Computed values

| Compound | Space group | Functional | Remark | Mean electron effective mass [electron masses] |
|---|---|---|---|---|
| ScInSb₂Se₆ | R3m | rVV10 | doubtful: the gap is so narrow that the bands may be inverted | 0.35 |
| CsScS₂ | R3̄m | GGA-PBEsol | - | 0.50 |
| ordered MgS₀.₅Se₀.₂₅Te₀.₂₅ | Cm | HSE | - | 0.29 |
| CaMgGe | F4̄3m | TPSS | - | 0.31 |
| Rb₃WO₃F₃ | R3 | M11-L | doubtful | 2.21 |
| LiCa₂AgF₆ | R3 | r2SCAN+D4 | - | 0.66 |
| antiperovskite lithium oxybromide | - | r²SCAN | - | 0.40 |
| Ag₂InScSe₃S | P1 | r2SCAN+SOC | - | 0.33 |
| AgLiSn₂Br₆ | R3 | GGA-PBEsol | - | 0.89 |
| Cs3TlCl4 | I4/mmm | r2SCAN+D3(BJ)-ATM | - | 0.81 |
| Cs3RbCu2As2 | Pm | GGA-PBEsol | - | 0.40 |
| Mg₂Cd₂Zn₂Te₅Se | Pm | GGA-PBEsol | - | 0.10 |
| SrInAlTe2Se2 | Pnc2 | r²SCAN | - | 0.26 |
| Zn₂OS | I4̄2d | r²SCAN | - | 0.18 |
| ordered Ga₀.₈Al₀.₂P₀.₈As₀.₂ | Imm2 | GGA-PBEsol | doubtful | 0.32 |
| Na₂AgI₃ | Immm | rMGGAC | doubtful | 0.68 |